{"compound": "Cd₂TeSO₈", "space_group": "P-4m2, no. 115", "system": "under 0.5 GPa pressure", "method": "PBEsol", "remark": "doubtful: the cell may not be fully relaxed", "electron effective mass m* [m_e]": 0.48}
{"compound": "Mg₂AgAlTe₄", "space_group": "I-42m, no. 121", "system": "biaxial ε∥ = -1%, (100) plane", "method": "BEEF-vdW", "electron effective mass m* [m_e]": 0.15}